First-principles data

In5GaAl2N8 (Cm) by r2SCAN+D3(BJ) -> calculated maximum bandgap in the neighbourhood of the Fermi energy 0.921 eV, calculated E$_{gap}$ (HOMO-LUMO) 0.921 eV
Br1 Cs3 I2 (Cmmm), $\mathrm{V_{Cs}}$[0] defect (next to 4 Br, 6 Cs and 4 I), 24-atom cell by AM05 -> calculated maximum bandgap in the neighbourhood of the Fermi energy 4.119 eV, calculated E$_{gap}$ (HOMO-LUMO) 0.000 eV
Hf1 O8 Ti1 Zr2 (Pm) by DFT-PBE -> calculated maximum bandgap in the neighbourhood of the Fermi energy 2.988 eV, calculated E$_{gap}$ (HOMO-LUMO) 2.988 eV
HfZrSe4 (P-3m1) by DFT-HSE06 -> calculated maximum bandgap in the neighbourhood of the Fermi energy 0.734 eV, calculated E$_{gap}$ (HOMO-LUMO) 0.734 eV